Crystal	Space group	Theory	Result	experiment
monoclinic Cs₂NdTbTe₄	#13	DFT-r2SCAN	volumetric mass density 5.46 g/cm^3; energy relative to the most stable decomposition products 2 meV per atom	-
rhombohedral CrFe₇Mo₁₂O₄₈	#146	r²SCAN+U	volumetric mass density 3.38 g/cm^3; energy relative to the most stable decomposition products 1 meV per atom	-
hexagonal Ba₂Cl₂PRb	#194	r²SCAN+rVV10	volumetric mass density 3.64 g/cm^3; energy relative to the most stable decomposition products 13 meV per atom; cohesive energy 3.99 eV per atom	-
monoclinic Au₂₂Cu₆K₇	#12	DFT-r2SCAN	volumetric mass density 11.22 g/cm^3; energy relative to the most stable decomposition products 51 meV per atom; cohesive energy 3.18 eV per atom; D(EF) 0.22 per eV per atom	-
monoclinic AlKTe₂	#15	r²SCAN+rVV10	volumetric mass density 3.80 g/cm^3; energy relative to the most stable decomposition products 10 meV per atom; cohesive energy 3.36 eV per atom	-
cubic LiPt₂Sc	#225	DFT-r2SCAN	volumetric mass density 11.83 g/cm^3; energy relative to the most stable decomposition products 36 meV per atom; cohesive energy 5.26 eV per atom; D(EF) 0.38 per eV per atom	-
tetragonal KO₂Sc	#122	DFT-r2SCAN	volumetric mass density 2.72 g/cm^3; cohesive energy 5.56 eV per atom	KO2Sc (α-NaFeO2 type, R-3m): density = 3.46 g/cm³ (powder)
rhombohedral Bi₄Hg₂Pd₂Pt₅Te₂	#166	DFT-r2SCAN	volumetric mass density 13.18 g/cm^3; energy relative to the most stable decomposition products 80 meV per atom; cohesive energy 3.64 eV per atom; D(EF) 0.53 per eV per atom	-
Ca2GaPN4	I-4	DFT-r2SCAN	volumetric mass density 3.97 g/cm^3; energy relative to the most stable decomposition products 86 meV per atom; cohesive energy 4.77 eV per atom	-
KSrIrTaO6	F-43m	DFT-r2SCAN	volumetric mass density 7.95 g/cm^3; cohesive energy 5.86 eV per atom; D(EF) 0.289 per eV per atom	-
orthorhombic Ag₂S₂SnTe₂Zn	#42	r²SCAN+rVV10	volumetric mass density 5.57 g/cm^3; energy relative to the most stable decomposition products 114 meV per atom; cohesive energy 3.13 eV per atom	-
cubic Ba₂O₆RhTa	#225	DFT-r2SCAN	volumetric mass density 8.18 g/cm^3; energy relative to the most stable decomposition products 17 meV per atom; cohesive energy 6.19 eV per atom	-